Computed values

ordered InSe0.5S0.5 (P3m1) by r²SCAN+rVV10 -> mass density 4.39 g/cc, decomposition energy (negative if stable) 159 meV/atom, cohesive energy (E_coh) 3.29 eV atom⁻¹
LiBi3O5 (I23) by GGA-PBEsol -> mass density 8.95 g/cc, decomposition energy (negative if stable) 68 meV/atom
Zr3N4 (Pnma) by r²SCAN -> mass density 6.30 g/cc, decomposition energy (negative if stable) -28 meV/atom, cohesive energy (E_coh) 6.98 eV atom⁻¹; vs experimental value: Zr3N4 (cubic (c-Zr3N4), I-43d): density = 7.15 g/cm³
Sc2NiBi2 (R3m) by HSE06+D3 -> mass density 8.73 g/cc, decomposition energy (negative if stable) 24 meV/atom
Hf2Ti6N8Te (I4/mmm) by r²SCAN -> mass density 7.48 g/cc, decomposition energy (negative if stable) 52 meV/atom, cohesive energy (E_coh) 6.60 eV atom⁻¹, Fermi-level density of states 0.37 per eV per atom
Ag15Hg2Al15O32 (R-3m) by HSE -> mass density 6.72 g/cc, decomposition energy (negative if stable) 44 meV/atom
BeZnSi2P4 (I-4) by r²SCAN+rVV10 -> mass density 2.99 g/cc, decomposition energy (negative if stable) 10 meV/atom, cohesive energy (E_coh) 4.09 eV atom⁻¹
BaYCuSe3 (Cmcm) by r²SCAN -> mass density 5.62 g/cc, decomposition energy (negative if stable) -60 meV/atom, cohesive energy (E_coh) 4.79 eV atom⁻¹
Ca3Fe3SbSi2O14 (P321) by r²SCAN+U -> mass density 3.94 g/cc, decomposition energy (negative if stable) 42 meV/atom
carborundum (SiC) (P21/c) by r²SCAN -> mass density 3.15 g/cc, cohesive energy (E_coh) 6.37 eV atom⁻¹; vs experimental value: SiC (phase not stated): cohesive energy = 283 kcal/mol, or 6.14 eV per atom (heat of vaporization); SiC (α, P63mc): density = 3.2 g/cm³ (ceramic, sintered)
MgTi6Ru6Al2Bi2 (I-4m2) by GGA-PBEsol -> mass density 7.49 g/cc, decomposition energy (negative if stable) 117 meV/atom, Fermi-level density of states 0.55 per eV per atom
BaLa4Al3Si7 (P-6m2) by GGA-PBEsol -> mass density 4.78 g/cc, decomposition energy (negative if stable) 32 meV/atom, Fermi-level density of states 0.51 per eV per atom
Al9Si8Te8 (R-3m) by r²SCAN -> mass density 3.59 g/cc, cohesive energy (E_coh) 3.71 eV atom⁻¹, Fermi-level density of states 0.196 per eV per atom
cubic diantimony trioxide by r²SCAN+rVV10 -> mass density 5.67 g/cc, decomposition energy (negative if stable) -34 meV/atom, cohesive energy (E_coh) 4.24 eV atom⁻¹; vs experimental value: density = 5.6 g/cm³ (senarmontite, specific gravity of mineral); Sb2O3 (phase not stated): cohesive energy = 4.14 eV per atom (heats of formation)
BeGeAs2 (I-42d) by r²SCAN+rVV10 -> mass density 4.90 g/cc, decomposition energy (negative if stable) -66 meV/atom, cohesive energy (E_coh) 3.76 eV atom⁻¹
Y2BiSb (R-3m) by r²SCAN -> mass density 6.87 g/cc, decomposition energy (negative if stable) 1 meV/atom, cohesive energy (E_coh) 4.53 eV atom⁻¹, Fermi-level density of states 0.11 per eV per atom
ZnGaSnSb3 (Imm2) by r²SCAN+rVV10 -> mass density 5.66 g/cc, decomposition energy (negative if stable) 32 meV/atom, cohesive energy (E_coh) 2.85 eV atom⁻¹
Y4ScN4F2 (P-3m1) by r²SCAN+rVV10 -> mass density 5.45 g/cc, decomposition energy (negative if stable) 42 meV/atom, cohesive energy (E_coh) 6.45 eV atom⁻¹, Fermi-level density of states 0.13 per eV per atom
SrNb3O6 (P6322) by r²SCAN -> mass density 5.44 g/cc, decomposition energy (negative if stable) 16 meV/atom, cohesive energy (E_coh) 6.68 eV atom⁻¹, Fermi-level density of states 0.21 per eV per atom
TiTaReAg (P4/nmm) by r²SCAN -> mass density 13.18 g/cc, cohesive energy (E_coh) 5.86 eV atom⁻¹, Fermi-level density of states 0.772 per eV per atom
Sc3Cu2ZnN (Fd-3m) by r²SCAN -> mass density 5.49 g/cc, decomposition energy (negative if stable) 19 meV/atom, cohesive energy (E_coh) 4.56 eV atom⁻¹, Fermi-level density of states 0.72 per eV per atom
La2Be30Si3 (P-6) by r²SCAN -> mass density 2.90 g/cc, cohesive energy (E_coh) 3.96 eV atom⁻¹, Fermi-level density of states 0.122 per eV per atom
Y10Rh3Pd27 (I4/m) by r²SCAN -> mass density 9.88 g/cc, decomposition energy (negative if stable) 26 meV/atom, cohesive energy (E_coh) 5.03 eV atom⁻¹, Fermi-level density of states 0.43 per eV per atom
iron(III) oxyfluoride (FeOF) (Pnma) by r²SCAN+U -> mass density 4.18 g/cc, decomposition energy (negative if stable) 19 meV/atom; vs experimental value: FeOF (rutile, P42/mnm): density = 4.58 g/cm³ (X-ray density, X-ray cell)
Ta3O6N (Cc) by r²SCAN+rVV10 -> mass density 9.11 g/cc, decomposition energy (negative if stable) 79 meV/atom, cohesive energy (E_coh) 7.48 eV atom⁻¹
KNaInAlF6 (F-43m) by r²SCAN+rVV10 -> mass density 3.91 g/cc, decomposition energy (negative if stable) 28 meV/atom, cohesive energy (E_coh) 4.58 eV atom⁻¹
CoScTe (F-43m) by r²SCAN -> mass density 7.07 g/cc, decomposition energy (negative if stable) 148 meV/atom, cohesive energy (E_coh) 4.43 eV atom⁻¹
NaGe2SiP3 (Pmc21) by r²SCAN -> mass density 3.11 g/cc, decomposition energy (negative if stable) -20 meV/atom, cohesive energy (E_coh) 3.67 eV atom⁻¹
Ta3N2 (P63/mmc), no spin by r²SCAN -> mass density 15.27 g/cc, cohesive energy (E_coh) 7.63 eV atom⁻¹, Fermi-level density of states 0.278 per eV per atom
Na2W2O7 (Cmc21) by r²SCAN -> mass density 6.32 g/cc, cohesive energy (E_coh) 5.78 eV atom⁻¹
Sr2BeSb2 (P42/mcm) by r²SCAN+rVV10 -> mass density 4.78 g/cc, decomposition energy (negative if stable) 45 meV/atom, cohesive energy (E_coh) 3.56 eV atom⁻¹
LiBaMg3Te4I (P213) by r²SCAN+rVV10 -> mass density 4.11 g/cc, cohesive energy (E_coh) 3.33 eV atom⁻¹